Simulation summary

Task: estimate the rev-vdW-DF2 result for the band of the rock of CH3 bonded to C (mixed with the Hf-N stretch of N bonded to two C and Hf; the 4th highest in wavenumber of 4 such; one mode per cell) at the reacting site after the step O-H* + Hf(NEtMe)4 → O-Hf(NEtMe)3* + HNEtMe on a-SiO$_{2}$ surface at a coverage of 4.1 OH/nm² (cell area 1.5 nm²) (remark: such values missed their lab check in r2SCAN+rVV10; one small patch, and a learned potential made the glass; the product may have lower forms).
Answer: wave number (harmonic) 398 cm⁻¹

Q: What does r2SCAN+rVV10 give for a gain peak (mostly the antisymmetric stretch of H bonded to Ge and Si) in the infrared difference spectrum (after less before, reacting groups only, field normal to the surface, 20 cm-1 line width) of the step H* + H* → H2(g) (with both atoms from the first of two neighbouring top atoms that aren't dimerised (SiH-H and GeH-H); each site atom also has an outer H) on hydrogen-terminated Si(001) 2×1 surface (cell area 2.4 nm²) (remark: the product may have lower forms)?
A: The wave number (harmonic) is 1487 cm⁻¹.